DFT results

PBEsol0 run on Ca6ZrSe8 (Fm-3m, cubic), at 4 GPa finished: calculated VBM–CBM gap = 2.93 eV
LDA run on NaNbF6 (Fm-3m, cubic), on the lattice of InNbF6 finished: calculated VBM–CBM gap = 5.74 eV
TPSSh run on HfTi2O6 (Cm, monoclinic) finished: calculated VBM–CBM gap = 3.41 eV
TASK run on CuTl3P2Te2 (P-4m2, tetragonal) finished: calculated VBM–CBM gap = 0.00 eV
AM05 run on Zn4RhCu (I4/mmm, tetragonal) finished: calculated VBM–CBM gap = 0.00 eV
LDA run on Sc3Rb2CuO6 (C2/m) finished: calculated VBM–CBM gap = 2.45 eV
HSE run on TiSn2Se6 (C2/m, monoclinic), -2% biaxial strain in the (001) plane (remark: doubtful) finished: calculated VBM–CBM gap = 0.34 eV
TM run on ordered Ga0.5Al0.5N (P3m1, trigonal) finished: calculated VBM–CBM gap = 2.87 eV
LDA run on Sc5GaN6 (P2/m, monoclinic) finished: calculated VBM–CBM gap = 0.20 eV
r²SCAN run on SrSe2 (C2/c, monoclinic) finished: calculated VBM–CBM gap = 0.91 eV
HSE run on CsCl2 (C2/m, monoclinic), on the lattice of CsBr2 finished: calculated VBM–CBM gap = 3.81 eV
GGA-PBEsol run on ordered Sn0.125Ge0.25Si0.625 (Pmm2, orthorhombic) finished: calculated VBM–CBM gap = 0.20 eV
BLYP run on MgHg2WN4 (I-42m, tetragonal) finished: calculated VBM–CBM gap = 0.44 eV
r²SCANh run on PtS2 (P63mc), +1.6% biaxial strain in the (0001) plane finished: calculated VBM–CBM gap = 1.33 eV; vs measured: unstrained PtS2 (P-3m1): band gap = 0.95 eV
vdW-DF2 run on Ga7P2As3Sb2 (R3m, rhombohedral) finished: calculated VBM–CBM gap = 0.00 eV
r²SCAN run on La6GaFeO2 (Fm-3m, cubic) (remark: not the ground state) finished: calculated VBM–CBM gap = 0.00 eV
HSE06+D3 run on VF5 (P4/n, tetragonal), at 6 GPa finished: calculated VBM–CBM gap = 5.24 eV
HSE run on MgScIrPt (F-43m, cubic) finished: calculated VBM–CBM gap = 0.00 eV
r²SCAN run on ordered In1.5Al0.5SbTe3 (C2/m, monoclinic) finished: calculated VBM–CBM gap = 0.00 eV
DD-r²SCANH run on C2F6S (P21/m, monoclinic), at 3 GPa finished: calculated VBM–CBM gap = 9.54 eV
HSE run on CaAgCuSi2 (I-4m2, tetragonal) finished: calculated VBM–CBM gap = 0.00 eV
HSE run on ScSbO4 (C2/m, monoclinic) finished: calculated VBM–CBM gap = 4.82 eV
HSE run on Y3Ag2Al (P4/mmm, tetragonal) finished: calculated VBM–CBM gap = 0.00 eV
DD-RSH-CAM run on ordered TlCd0.5Zn0.5F3 (Fm-3m, cubic), on the lattice of Cs2CdZnF6 finished: calculated VBM–CBM gap = 6.80 eV
HISS run on B7NAs6 (R3, rhombohedral) finished: calculated VBM–CBM gap = 2.63 eV
HSE run on SnCuP (P-62m, hexagonal) finished: calculated VBM–CBM gap = 0.00 eV
r²SCAN run on ordered GdNiGe0.5Si0.5 (P-6m2, hexagonal) finished: calculated VBM–CBM gap = 0.00 eV
r²SCAN run on YMn2Si2 (Fmmm) finished: calculated VBM–CBM gap = 0.00 eV
HISS run on TiAgZnSn (P4mm) finished: calculated VBM–CBM gap = 0.00 eV
GW (G₀W₀@r²SCAN) run on CsSnH (Ama2, orthorhombic), +2.25% shear strain between [010] and [100] finished: calculated VBM–CBM gap = 1.47 eV
PBE0-1/3 run on spinel Mg2SiO4, -2.4% biaxial strain in the (001) plane finished: calculated VBM–CBM gap = 8.94 eV; vs measured: unstrained Mg2SiO4 (forsterite, Pnma): band gap = 8.7 eV (300 K, normal-incidence specular reflectance)
r²SCAN run on GaAlB3N5 (R3m, rhombohedral), at 20 GPa finished: calculated VBM–CBM gap = 2.72 eV